First-principles data

| crystal | symmetry | case | theory | remark | result |
|---|---|---|---|---|---|
| GaHf4InN2 (11-20) | P-6m2 | 8.0 Å film | MS-B86bl | doubtful: it includes the strain energy of another functional's geometry | surface formation energy 1.88 J m-2 |
| GePtRh (110) | F-43m | 4.1 Å film | GGA-PBEsol | - | calculated E_gap 0.00 eV |
| cesium silver iron chloride (110) | Fm-3m | 14.3 Å film | HSEsol | not the ground state | magnetic moment 0.50 Bohr magnetons per atom |
| CoGe2Ti | P4/nmm | - | GGA-PBEsol | - | elastic stiffness constant C33 220.2 GPa; elastic stiffness constant C44 93.54 GPa; Poisson's ratio (Voigt–Reuss–Hill average) 0.246; polycrystalline longitudinal elastic wave velocity v_l 5.864 km/s; transverse sound velocity v_t of the polycrystalline aggregate 3.401 km/s; θ_D from the mean sound velocity 465.9 K |
| Br5ClKNa2Y | P1 | - | GGA-PBEsol | doubtful | hole conductivity effective mass (directional harmonic mean) 6.767 m_e |
| Br2Cl2MgRb2 (100) | I4/mmm | 12.5 Å film | r²SCAN+rVV10 | - | E_vac − E_VBM 6.00 eV |
| S2Sn3Te2 | P-1 | Se_Te center, 1 in 10 | r²SCAN | - | substitution energy -0.22 eV |
| Fe15Co | Pm-3m | neutral Fe vacancy (site 4 of 4), 32-atom cell | PBEsol+DMFT | - | max. long-lived d moment (PM state) 2.112 μ_B; instantaneous d-shell moment (maximum over sites) 2.536 μ_B |
| AlCoTi (010) | Cmcm | 10.4 Å film | HSE | doubtful: it includes the strain energy of another functional's geometry | surface formation energy 1.75 J m-2 |
| Co2Ta | Fd-3m | Li_Ta center, 1 in 8 | HSE | - | mean density of states in a window of roughly ±0.4 eV centred on E_F 0.455 states/eV per atom; spin polarization near the Fermi level 10.33 %; largest on-site spin moment 2.269 μ_B |
| Zn2NI | Pnma | (100) surface, 9.5 Å film | BEEF-vdW | - | E_vac − E_VBM 5.98 eV |
| BaSbH | P1 | Si substituting for Sb (7-fold site), 1 in 12 | N12 | doubtful | total spin magnetic moment of the cell 0.499 μ_B; largest on-site spin moment 0.068 μ_B |